Simulation summary

- La$_{4}$As$_{3}$P (Cmmm, #65): r2SCAN+rVV10 stiffness matrix element C$_{44}$ 33.6 GPa, stiffness matrix element C$_{55}$ 71.7 GPa, stiffness matrix element C$_{66}$ 33.6 GPa
- Ag$_{2}$Sc$_{2}$GeO$_{6}$ (C2/m, #12): r2SCAN stiffness matrix element C$_{11}$ 229 GPa, stiffness matrix element C$_{12}$ 70.7 GPa, stiffness matrix element C$_{13}$ 43.6 GPa, stiffness matrix element C$_{22}$ 227 GPa, stiffness matrix element C$_{23}$ 44.8 GPa, stiffness matrix element C$_{33}$ 237 GPa
- Sc$_{6}$As$_{2}$Te$_{3}$S (C2/m, #12): r2SCAN stiffness matrix element C$_{44}$ 74.0 GPa, stiffness matrix element C$_{55}$ 47.6 GPa, stiffness matrix element C$_{66}$ 40.5 GPa, stiffness matrix element C$_{15}$ 14.1 GPa, stiffness matrix element C$_{25}$ -8.6 GPa, stiffness matrix element C$_{35}$ -6.9 GPa
- La$_{2}$CrAl$_{3}$ (R$\bar{3}$m, #166): r2SCAN stiffness matrix element C$_{11}$ 125 GPa, stiffness matrix element C$_{12}$ 25.7 GPa, stiffness matrix element C$_{13}$ 42.8 GPa, stiffness matrix element C$_{33}$ 128 GPa, stiffness matrix element C$_{44}$ 49.7 GPa, stiffness matrix element C$_{14}$ -0.1 GPa
- Ag$_{2}$ZnGa$_{3}$ (C2/m, #12): r2SCAN stiffness matrix element C$_{11}$ 89.3 GPa, stiffness matrix element C$_{12}$ 75.0 GPa, stiffness matrix element C$_{13}$ 62.3 GPa, stiffness matrix element C$_{22}$ 93.3 GPa, stiffness matrix element C$_{23}$ 60.6 GPa, stiffness matrix element C$_{33}$ 168 GPa
- Sr$_{4}$MnTi$_{3}$O$_{12}$ (Im$\bar{3}$m, #229): r2SCAN+U stiffness matrix element C$_{11}$ 352 GPa, stiffness matrix element C$_{12}$ 107 GPa, stiffness matrix element C$_{44}$ 126 GPa
- beta-cesium sulfate: r2SCAN stiffness matrix element C$_{11}$ 38.5 GPa, stiffness matrix element C$_{12}$ 19.2 GPa, stiffness matrix element C$_{13}$ 18.8 GPa, stiffness matrix element C$_{22}$ 46.6 GPa, stiffness matrix element C$_{23}$ 19.7 GPa, stiffness matrix element C$_{33}$ 43.1 GPa
- C$_{24}$H$_{22}$Cu$_{2}$I$_{2}$N$_{4}$ (P$\bar{1}$, #2): r2SCAN+rVV10 stiffness matrix element C$_{44}$ 12.6 GPa, stiffness matrix element C$_{55}$ 7.4 GPa, stiffness matrix element C$_{66}$ 6.9 GPa, stiffness matrix element C$_{14}$ -0.2 GPa, stiffness matrix element C$_{15}$ 2.8 GPa, stiffness matrix element C$_{16}$ 1.4 GPa
- KNaZnO$_{2}$ (C2/c, #15): r2SCAN stiffness matrix element C$_{11}$ 99.5 GPa, stiffness matrix element C$_{12}$ 55.7 GPa, stiffness matrix element C$_{13}$ 54.4 GPa, stiffness matrix element C$_{22}$ 81.5 GPa, stiffness matrix element C$_{23}$ 28.8 GPa, stiffness matrix element C$_{33}$ 117 GPa
- Cu$_{2}$HgSnS$_{4}$ (Pmn2$_{1}$, #31): r2SCAN stiffness matrix element C$_{11}$ 105 GPa, stiffness matrix element C$_{12}$ 56.2 GPa, stiffness matrix element C$_{13}$ 44.7 GPa, stiffness matrix element C$_{22}$ 103 GPa, stiffness matrix element C$_{23}$ 45.3 GPa, stiffness matrix element C$_{33}$ 131 GPa
- C$_{9}$H$_{7}$NaO$_{7}$ (P$\bar{1}$, #2): r2SCAN+rVV10 stiffness matrix element C$_{24}$ 2.2 GPa, stiffness matrix element C$_{25}$ -8.1 GPa, stiffness matrix element C$_{26}$ -4.5 GPa, stiffness matrix element C$_{34}$ 6.4 GPa, stiffness matrix element C$_{35}$ -21.7 GPa, stiffness matrix element C$_{36}$ -6.6 GPa
- Mn$_{4}$FeZnN$_{2}$ (P$\bar{6}$m2, #187): r2SCAN stiffness matrix element C$_{11}$ 219 GPa, stiffness matrix element C$_{12}$ 45.8 GPa, stiffness matrix element C$_{13}$ 48.4 GPa, stiffness matrix element C$_{33}$ 239 GPa, stiffness matrix element C$_{44}$ 85.0 GPa